A neutral Nb antisite on the Mo site (next to 8 Mo) in Ti₂NbMo₅ [I4/mmm] (32 atoms per supercell) was studied in DFT-r2SCAN, where its mean outward NN displacement Δr around the defect equals 0.032 Å and its max. displacement of host atoms equals 0.032 Å.